First-principles data

crystal, symmetry, functional, remark, "energy of mixing ΔE_mix (reference states: HfNi2Si2 and TaNi2Si2, both in space group I4/mmm) [meV/atom]"
Ni4TaHfSi4, "Cmmm, #65", LDA, doubtful: it includes the strain energy of another functional's geometry, 5.216